Q: What does HSE06 hybrid DFT give for a carbon–oxygen defect pair (C_N–O_N) in c-BN (charge +1, spin 1/2, about C1 symmetry, nucleus: B with 1 C at 1.53 Å, 2 N at 1.53 to 1.54 Å and 1 O at 1.67 Å, 1.53 Å from the atom with the most spin)?
A: The nuclear quadrupole coupling constant of ¹¹B is 3.01 MHz, the EFG asymmetry parameter η is 0.65, the net spin within the atom's Voronoi cell is 0.001 electrons, the Ns↑ − Ns↓ in the atom's PAW sphere is -0.003 electrons and the p contribution to the site's PAW-sphere spin magnetisation is -0.005 electrons.